We ran ωB97M-V/SMD//B3LYP-D4 on the first transition state in the aqueous cleavage of the Si-O bond of Si(C2H5)(OH)2-OSiH3 (a cluster model of a low-k film or a silane's monolayer) by HF (3 further explicit waters, etchant at 1 mol/L, associative path; at this point: Si-F forms and H transfer) and found that its Si-O Wiberg bond order (bond to the leaving group) is 0.61, its intrinsic atomic orbital charge on the central Si is 1.80 e, its intrinsic atomic orbital charge on the leaving O is -1.04 e and its Si-F Wiberg bond order (forming bond) is 0.24.